{"compound": "copper molybdate-III", "method": "Boltzmann equation in r2SCAN+U", "share of the lattice thermal conductivity that is tunnelling between modes in r2SCAN+U at 300 K [%]": 6.9, "mean width of the phonons, as a share of their frequency, in r2SCAN+U at 300 K [%]": 2.1}
{"compound": "alpha-Cu3V2O8", "space_group": "P-1", "method": "Boltzmann equation in r2SCAN+U", "share of the lattice thermal conductivity that is tunnelling between modes in r2SCAN+U at 300 K [%]": 15.01, "mean width of the phonons, as a share of their frequency, in r2SCAN+U at 300 K [%]": 3.9}
{"compound": "Bi3FeMo2O12", "space_group": "C2/c", "method": "Boltzmann equation in r2SCAN+U", "share of the lattice thermal conductivity that is tunnelling between modes in r2SCAN+U at 300 K [%]": 29.96, "mean width of the phonons, as a share of their frequency, in r2SCAN+U at 300 K [%]": 3.2}
{"compound": "monoclinic MnNiO6Sc2", "space_group": "P21/c", "method": "Boltzmann equation in r2SCAN+U", "share of the lattice thermal conductivity that is tunnelling between modes in r2SCAN+U at 300 K [%]": 15.01, "mean width of the phonons, as a share of their frequency, in r2SCAN+U at 300 K [%]": 2.5}
{"compound": "rhombohedral Ba4CeMn3O12", "space_group": "R-3m", "method": "Boltzmann equation in r2SCAN+U", "share of the lattice thermal conductivity that is tunnelling between modes in r2SCAN+U at 300 K [%]": 12.06, "mean width of the phonons, as a share of their frequency, in r2SCAN+U at 300 K [%]": 1.9}
{"compound": "orthorhombic LaMoO3", "space_group": "Pnma", "method": "Boltzmann equation in r2SCAN+U", "share of the lattice thermal conductivity that is tunnelling between modes in r2SCAN+U at 300 K [%]": 7.17, "mean width of the phonons, as a share of their frequency, in r2SCAN+U at 300 K [%]": 2.2}
{"compound": "MgNb4VO12", "space_group": "P1", "method": "Boltzmann equation in r2SCAN+U", "share of the lattice thermal conductivity that is tunnelling between modes in r2SCAN+U at 300 K [%]": 8, "mean width of the phonons, as a share of their frequency, in r2SCAN+U at 300 K [%]": 2.1}
{"compound": "Bi2Ga2Al2O9", "space_group": "Pbam", "method": "Boltzmann equation in r2SCAN+U", "share of the lattice thermal conductivity that is tunnelling between modes in r2SCAN+U at 300 K [%]": 6.9, "ratio of the best direction's lattice thermal conductivity to the worst's at 300 K by the Boltzmann equation in r2SCAN+U": 1.43, "lattice thermal conductivity in its worst direction at 300 K by the Boltzmann equation in r2SCAN+U [W/(m K)]": 5.45, "mean width of the phonons, as a share of their frequency, in r2SCAN+U at 300 K [%]": 1.6, "mean lattice thermal conductivity at 300 K by the Boltzmann equation in r2SCAN+U [W/(m K)]": 6.51}